DFT results

Crystal; Space group; Functional; Result
Y3ScNi8; R3m; r2SCAN; "average QTAIM atomic volume of Y 14.3 Å3; average QTAIM atomic volume of Sc 11.1 Å3; average QTAIM atomic volume of Ni 15.2 Å3"
monoclinic Cu7AlSe8; C2, monoclinic; r2SCAN; "average QTAIM atomic volume of Cu 14.3 Å3; average QTAIM atomic volume of Al 6.4 Å3; average QTAIM atomic volume of Se 27.7 Å3"